Computed values

An O atom (neighbours Ga at 1.86 Å (which has 4 O), In at 2.08 Å (4 O), In at 2.12 Å (5 O); 2.5 Å from the defect) at an O vacancy (charge +1; the missing O was bonded to 1 In and 2 Zn; nearest metals Zn at 2.0 Å, In at 2.2 Å, Zn at 2.9 Å, Ga at 3.1 Å and Ga at 3.3 Å) in InGaZnO4 in a low-density amorphous state at 5.24 g/cm³ was studied in HSE06 on r2SCAN geometries (remark: a learned potential made the glass; it may ionize in a larger cell; this form is never the stable one in HSE06), where its s-like net spin within the atom's PAW radius equals 0.014 electrons and its p-orbital spin population in the atom's PAW sphere equals 0.029 electrons.